Calculated properties

Cl-terminated Si(100)-(2×1) (one Cl per dimer atom), etch step (*Ge)2(*SiCl)SiCl + HCl(g) → (*Ge)(*SiCl)SiCl2 + *GeH (HCl breaking the Si-Ge back bond; Ge in place of two of the site's Si neighbours), simulation cell of 1.18 nm² by transition-state theory on RPBE//r2SCAN+rVV10 (remark: r2SCAN+rVV10 missed its lab check on barriers) -> log10 reaction rate (s⁻¹ per free site, from gas, 1 Torr, 25 °C) -35.5, log10 reaction rate (s⁻¹ per free site, from gas, 1 Torr, 250 °C) -19.0, log10 reaction rate (s⁻¹ per free site, from gas, 1 Torr, 600 °C) -10.1